clean W(110), reaction Hf(NMe2)4 → C8H23HfN4* + H* (by C-H scission; Hf(NMe2)4 = tetrakis(dimethylamido)hafnium) at a full inhibitor layer of butyl(dimethylamino)dimethylsilane (bound by SiMe2(nBu)(NMe2) → SiC8H20N* + ½ H2; 2.0 per nm²), less one molecule per cell,, 1.48 nm² cell by r2SCAN+rVV10 -> Bader net atomic charge of the reacting W at the saddle point 0.24 e, Bader net atomic charge of the reacting C at the saddle point 0.27 e, Bader net atomic charge of the reacting H at the saddle point -0.20 e